Calculated properties

cubic BSb, neutral copper in an interstitial position (Cu_i), supercell of 32 atoms, under boron-rich conditions by PBE => formation enthalpy 2.76 eV
rhombohedral Mg2Zn3S4Se (R3m), neutral antisite sulfur on the selenium sublattice (S_Se), 40-atom supercell, referenced to the pure elements by PET-OMat-S (machine-learned potential) => formation enthalpy -0.46 eV
tetragonal ReSTe (I-4m2), neutral interstitial tellurium (Te_i), 24-atom supercell, referenced to the pure elements by PBEsol => formation enthalpy 4.66 eV
trigonal Zn3In2S6 (P3m1), neutral zinc-site vacancy (V_Zn) (site 3 of 3), 33-atom supercell, referenced to the pure elements by optB88-vdW (remark: doubtful: it includes the strain energy of another functional's geometry) => formation enthalpy 2.22 eV